At the HSE06 level, InB3N4 (space group Cm) (-1% biaxial strain in the (001) plane) shows a calculated VBM–CBM gap of 1.71 eV.
According to DSH, Ba6ZrSe8 (space group Fm-3m) has a calculated VBM–CBM gap of 3.55 eV.
At the LDA level, Zr3Pb (space group Cmcm) shows a calculated VBM–CBM gap of 0.00 eV. Experimentally, Zr3Pb (A15, Pm-3n) has a band gap of 0 eV (a metal, no gap).
According to PBEsol+SOC, SrHfO3 (space group R3c) (on the lattice of SrTiO3) has a calculated VBM–CBM gap of 4.26 eV. Experiment gives unstrained SrHfO3 (cubic perovskite, Pm-3m) a band gap of 6.1 eV.
According to r2SCAN+rVV10, Ni2PdPt3Sb6 (space group R-3) has a calculated VBM–CBM gap of 0.00 eV.
At the DD-r2SCANH level, Ge2Y2S5 (space group P-3m1) shows a calculated VBM–CBM gap of 1.51 eV.
At the r2SCAN level, delta-hafnium mononitride (+1.8% shear, axes [110] and [001]) shows a calculated VBM–CBM gap of 0.00 eV. Measurements on unstrained HfN (Fm-3m) find a band gap of 0 eV (a metal, no gap).
At the evGW0@PBEsol level, sinoite (disilicon dinitride oxide) (+0.8% (100) biaxial strain) shows a calculated VBM–CBM gap of 7.16 eV.
According to HSE06, SnSi9 (space group Imm2) (remark: doubtful) has a calculated VBM–CBM gap of 0.73 eV.
At the r2SCANh level, Sr3Ga2O6 (space group I4/mmm) shows a calculated VBM–CBM gap of 2.61 eV.
According to CAM-B3LYP, Ga5AlAs4Sb2 (space group P3m1) has a calculated VBM–CBM gap of 2.90 eV.
According to r2SCAN, MgZnGe2As4 (space group I-4) (in the MgZnSi2As4 lattice) has a calculated VBM–CBM gap of 0.97 eV.
At the HSE12s level, TaS (space group Cm) shows a calculated VBM–CBM gap of 0.00 eV.
According to TASK, CaCdZn2S4 (space group Amm2) (+0.75% uniaxial strain along [100]) has a calculated VBM–CBM gap of 3.28 eV.
At the r2SCAN level, RbAu (space group Fm-3m) shows a calculated VBM–CBM gap of 2.51 eV.
According to HSE06, Pt2AuCu (space group P4/mmm) has a calculated VBM–CBM gap of 0.00 eV.
According to B3LYP, KCoO2 (space group P4/nmm) (+1% (001) biaxial strain) (remark: not the ground state) has a calculated VBM–CBM gap of 2.85 eV.
According to HSE06+D3(BJ), ScSbSeTe2 (space group C2/m) has a calculated VBM–CBM gap of 0.99 eV.
According to PBE0, Mg3S2Se (space group Cc) has a calculated VBM–CBM gap of 4.74 eV.
According to HSE06, LiBiTi2O6 (space group P4mm) has a calculated VBM–CBM gap of 3.98 eV.
According to OFR2, Ni5Ag (space group P4/mmm) has a calculated VBM–CBM gap of 0.00 eV.
At the DD-RSH-CAM level, AlIn3O4Cl4 (space group Fmm2) shows a calculated VBM–CBM gap of 6.14 eV.
According to evGW@r2SCAN, In2Al2P3Sb (space group R3m) (+1% (11-20) biaxial strain) has a calculated VBM–CBM gap of 1.30 eV.
At the evGW0@r2SCAN level, 3R β-CuCNS (space group R3m) shows a calculated VBM–CBM gap of 3.44 eV. As measured, CuCNS (R3m) has an optical gap of 3.6 eV (β, p-type, absorption edge at 345 nm, diffuse reflectance).